DFT results

When the reaction Ru(tmm)(CO)3 → Ru(tmm)(CO)2* + CO (Ru(tmm)(CO)3 = tricarbonyl(trimethylenemethane)ruthenium) at a full inhibitor layer of acetylacetone (enol) (bound by Hacac + NH2* → C5H7O2* + NH3; 3.4 per nm²), less one molecule per cell, on a-Si3N4 with an areal density of 4.3 per nm² for NH2 and 4.3 per nm² for NH (1.16 nm² cell, gas at 10 Pa) is calculated with transition-state theory on HSE06-D3(BJ)//r2SCAN+rVV10 (remark: not checked against measurements; from a constrained structure, not a true saddle; its edge-sharing tetrahedra may be unusually reactive; one patch of a glass that a learned potential made; the slab has a lower form; with estimated vibrations), the log10 of the surface reaction rate constant relative to the adsorbed state, k in s⁻¹, T = 250 °C is -5.3.
When the reaction OctSH → C8H17S* + H* (by C-H scission; OctSH = 1-octanethiol) on bare W(110) surface (1.48 nm² cell, gas at 10 Pa) is calculated with transition-state theory on rev-vdW-DF2//r2SCAN+rVV10 (remark: this method missed its lab check on sticking probabilities; crowded by its periodic images; with estimated vibrations), the log10 of the surface reaction rate constant relative to the adsorbed state, k in s⁻¹, T = 250 °C is 5.3.
We ran transition-state theory on rev-vdW-DF2//r2SCAN+rVV10 on the reaction O-H* + Ru(acac)2(CO)2 → O-Ru(acac)(CO)2* + Hacac (Ru(acac)2(CO)2 = bis(acetylacetonato)dicarbonylruthenium) on methylated amorphous SiO2 (a model of SiOCH), with 2.8 Si-CH3 and 1.4 OH per nm² (1.45 nm² cell, gas at 10 Pa) (remark: this method missed its lab check on sticking probabilities; one patch of a glass that a learned potential made; the slab may have a lower form) and found that its log10 of the surface reaction rate constant relative to the adsorbed state, k in s⁻¹, T = 250 °C is 0.7.
We ran transition-state theory on optB88-vdW//r2SCAN+rVV10 on the reaction O-[C4H12NSi]* + Hf(MeCp)2Me2 → O-Hf(MeCp)2Me* + [C4H12NSi]Me (Hf(MeCp)2Me2 = dimethylbis(methylcyclopentadienyl)hafnium) at a full inhibitor layer of bis(dimethylamino)dimethylsilane (bound by SiMe2(NMe2)2 + H* → SiC4H12N* + C2H7N; 1.7 per nm²) on a-HfO2 (6.7 OH/nm²) (1.19 nm² cell, gas at 10 Pa) (remark: not checked against measurements; crowded by its periodic images; from a constrained structure, not a true saddle; one patch of a glass that a learned potential made; other bonds change too; with estimated vibrations) and found that its log10 of the surface reaction rate constant relative to the adsorbed state, k in s⁻¹, T = 250 °C is -24.5.
When the reaction N-H* + HfCp2Cl2 → N-Hf(C5H5)Cl2* + CpH (with that N pulled off the surface, so that the unit has no bond to the surface; HfCp2Cl2 = dichlorobis(cyclopentadienyl)hafnium) on AlN(0001), with NH2 on three in four of the top Al atoms and NH3 on the rest (1.00 nm² cell, gas at 10 Pa) is calculated with transition-state theory on optB88-vdW//r2SCAN+rVV10 (remark: r2SCAN+rVV10 missed its lab check on sticking probabilities; a higher saddle may lie on the way; a lower path may exist; the polar slab has an unscreened field; with estimated vibrations), the log10 of the surface reaction rate constant relative to the adsorbed state, k in s⁻¹, T = 250 °C is -13.0.
We ran transition-state theory on optB88-vdW//r2SCAN+rVV10 on the reaction HfCl4 → HfCl3* + Cl* at a full inhibitor layer of aniline (bound by aniline → C6H6N* + H*; 4.5 per nm²) on bare C54-TiSi2(001) (1.57 nm² cell, gas at 10 Pa) (remark: not checked against measurements; from a constrained structure, not a true saddle; the inhibitors move aside, over an unknown barrier; the slab has a lower form; the top may be a constrained point on the way into the layer; with estimated vibrations) and found that its log10 of the surface reaction rate constant relative to the adsorbed state, k in s⁻¹, T = 250 °C is -13.4.
When the reaction [C5H7O2]* + Mo(NtBu)2(NMe2)2 → NMe2* + [C5H7O2]Mo(NtBu)2(NMe2)* (Mo(NtBu)2(NMe2)2 = bis(tert-butylimido)bis(dimethylamido)molybdenum) at a full inhibitor layer of acetylacetone (enol) (bound by Hacac + OH* → C5H7O2* + H2O; 3.6 per nm²), less one molecule per cell, on amorphous Al2O3 with 7.2 OH per nm² (1.11 nm² cell, gas at 10 Pa) is calculated with transition-state theory on HSE06-D3(BJ)//r2SCAN+rVV10 (remark: not checked against measurements; a lower path may exist; crowded by its periodic images; one patch of a glass that a learned potential made; the slab has a lower form; with estimated vibrations), the log10 of the surface reaction rate constant relative to the adsorbed state, k in s⁻¹, T = 250 °C is -20.4.
When the reaction Si-H* + Si2H6 → Si-SiH2(SiH3)* + H2 on Si(110) covered by a monolayer of hydrogen (one atom bound to each uppermost Si) (1.25 nm² cell, gas at 10 Pa) is calculated with transition-state theory on HSE06-D3(BJ)//r2SCAN+rVV10 (remark: r2SCAN+rVV10 missed its lab check on sticking probabilities; with estimated vibrations), the log10 of the surface reaction rate constant relative to the adsorbed state, k in s⁻¹, T = 250 °C is -11.6.
When the reaction [C2H5S]* + Ru(EtCp)2 → EtCp* + [C2H5S]Ru(EtCp) (Ru(EtCp)2 = bis(ethylcyclopentadienyl)ruthenium) at a full inhibitor layer of ethanethiol (bound by EtSH → C2H5S* + ½ H2; 6.3 per nm²), less one molecule per cell, on bare Ru(0001) surface (1.57 nm² cell, gas at 10 Pa) is calculated with transition-state theory on rev-vdW-DF2//r2SCAN+rVV10 (remark: not checked against measurements; from a constrained structure, not a true saddle; with estimated vibrations), the log10 of the surface reaction rate constant relative to the adsorbed state, k in s⁻¹, T = 250 °C is -36.1.
We ran transition-state theory on rev-vdW-DF2//r2SCAN+rVV10 on the reaction AlHMe2 → AlHMe* + Me* (AlHMe2 = hydridodimethylaluminium) on bare Cu(111) surface (0.88 nm² cell, gas at 10 Pa) (remark: this method missed its lab check on sticking probabilities; with estimated vibrations) and found that its log10 of the surface reaction rate constant relative to the adsorbed state, k in s⁻¹, T = 250 °C is 8.2.
When the reaction O-[C3H9Si]* + Hf(NMe2)4 → O-Hf(NMe2)3* + [C3H9Si]NMe2 (Hf(NMe2)4 = tetrakis(dimethylamido)hafnium) at a full inhibitor layer of (dimethylamino)trimethylsilane (bound by SiMe3(NMe2) + H* → SiC3H9* + C2H7N; 3.4 per nm²), less one molecule per cell, on a-InGaZnO4 (6.9 OH/nm²) (1.16 nm² cell, gas at 10 Pa) is calculated with transition-state theory on rev-vdW-DF2//r2SCAN+rVV10 (remark: not checked against measurements; one patch of a glass that a learned potential made; the slab has a lower form; with estimated vibrations), the log10 of the surface reaction rate constant relative to the adsorbed state, k in s⁻¹, T = 250 °C is -15.8.
We ran transition-state theory on HSE06-D3(BJ)//r2SCAN+rVV10 on the reaction O-[C6H11]* + MoO2Cl2 → O-MoOCl2(O[C6H11])* at a full inhibitor layer of 3-hexyne (bound by hexyne + H* → C6H11*; 2.7 per nm²) on OH-terminated a-MoO3 (4.1 OH/nm²) as a model for molybdenum native oxide (1.46 nm² cell, gas at 10 Pa) (remark: not checked against measurements; one patch of a glass that a learned potential made; with estimated vibrations) and found that its log10 of the surface reaction rate constant relative to the adsorbed state, k in s⁻¹, T = 400 °C is 3.7.
We ran transition-state theory on optB88-vdW//r2SCAN+rVV10 on the reaction Ru(C6H6)(chd) → Ru(chd)* + C6H6* (Ru(C6H6)(chd) = (benzene)(1,3-cyclohexadiene)ruthenium) at a full inhibitor layer of aniline (bound by aniline → C6H6N* + ½ H2; 4.5 per nm²) on clean TiN(100) (1.78 nm² cell, gas at 10 Pa) (remark: not checked against measurements; a structure isn't fully relaxed; from a constrained structure, not a true saddle; with estimated vibrations) and found that its log10 of the surface reaction rate constant relative to the adsorbed state, k in s⁻¹, T = 250 °C is -50.4.
When the reaction [C6H6N]* + Ru(EtCp)2 → EtCp* + [C6H6N]Ru(EtCp) (Ru(EtCp)2 = bis(ethylcyclopentadienyl)ruthenium) at a full inhibitor layer of aniline (bound by aniline + OH* → C6H6N* + H2O; 4.2 per nm²) on Cu2O(100) with 5.6 bridging OH per nm² (a model of copper's native oxide) (1.43 nm² cell, gas at 10 Pa) is calculated with transition-state theory on HSE06-D3(BJ)//r2SCAN+rVV10 (remark: not checked against measurements; a surface atom is drawn up, over an unknown barrier; from a constrained structure, not a true saddle; with estimated vibrations), the log10 of the surface reaction rate constant relative to the adsorbed state, k in s⁻¹, T = 250 °C is -44.5.
When the reaction [C5H14NSi]* + Ru(EtCp)2 → EtCp* + [C5H14NSi]Ru(EtCp)* (Ru(EtCp)2 = bis(ethylcyclopentadienyl)ruthenium) at a full inhibitor layer of (dimethylamino)trimethylsilane (bound by SiMe3(NMe2) → SiC5H14N* + ½ H2; 2.0 per nm²), less one molecule per cell, on bare Co(0001) (1.47 nm² cell, gas at 10 Pa) is calculated with transition-state theory on optB88-vdW//r2SCAN+rVV10 (remark: not checked against measurements; from a constrained structure, not a true saddle; with estimated vibrations), the log10 of the surface reaction rate constant relative to the adsorbed state, k in s⁻¹, T = 250 °C is -25.7.
When the reaction MoCl5 → MoCl4* + Cl* at a full inhibitor layer of butanal (bound by butanal → C4H7O* + ½ H2; 5.9 per nm²) on bare Mo(110) surface (1.54 nm² cell, gas at 10 Pa) is calculated with transition-state theory on rev-vdW-DF2//r2SCAN+rVV10 (remark: not checked against measurements; each molecule is taken to wait as the bound ion; from a constrained structure, not a true saddle; the adsorbed precursor is ionized, so this holds only at about one per cell; the inhibitors move aside, over an unknown barrier; the rate leaves out the wait in a deeper state, so may be far too fast; the top may be a constrained point on the way into the layer; with estimated vibrations), the log10 of the surface reaction rate constant relative to the adsorbed state, k in s⁻¹, T = 400 °C is 2.6.
We ran transition-state theory on optB88-vdW//r2SCAN+rVV10 on the reaction C4H12NSi* + H2O → C4H13NOSi + H* at a full inhibitor layer of bis(dimethylamino)dimethylsilane (bound by SiMe2(NMe2)2 + H* → SiC4H12N* + C2H7N; 3.1 per nm²) on a-Ta2O5 (4.7 OH/nm²) (1.27 nm² cell, gas at 10 Pa) (remark: r2SCAN+rVV10 missed its lab check on layers' densities and losses; a higher saddle may lie on the way; one patch of a glass that a learned potential made; the slab has a lower form; with estimated vibrations) and found that its log10 of the surface reaction rate constant relative to the adsorbed state, k in s⁻¹, T = 250 °C is -3.7.